crystal	symmetry	case	theory	result
V4AgTe8	F-43m	(001) surface, 16.3 Å film	DFT-r2SCAN	average DOS within approximately ±0.2 eV of the Fermi level 0.444 states/eV per atom; spin polarization near the Fermi level 13.57 %; maximum site-projected spin moment 2.029 μ_B
Nb2Ru3Al	P4/mmm	(110) surface, 4.4 Å film	DFT-HSE06	average DOS within approximately ±0.2 eV of the Fermi level 0.609 states/eV per atom